First-principles data

According to GW (G₀W₀@PBEsol), NiAs-type barium oxide (-1.6% biaxial strain in the (11-20) plane) has an optical absorption threshold at 10 per micron of 4.871 eV, a reflectance at 589 nm of 11.92 %, a refractive index n (λ = 589 nm) of 2.055, an extinction coefficient κ (λ = 589 nm) of 0.000, a refractive index n (λ = 193 nm) of 2.313 and an extinction coefficient κ (λ = 193 nm) of 0.789. When unstrained BaO (rock-salt, Fm-3m) is measured, the refractive index is 1.98 (at 589 nm).
At the mTASK level, rocksaline MgMoN₂ (+1.5% shear strain between [11-20] and [0001]) shows an optical absorption threshold at 10 per micron of 2.401 eV, a reflectance at 589 nm of 34.28 %, a refractive index n (λ = 589 nm) of 3.823, an extinction coefficient κ (λ = 589 nm) of 0.085, a refractive index n (λ = 193 nm) of 2.964 and an extinction coefficient κ (λ = 193 nm) of 1.741.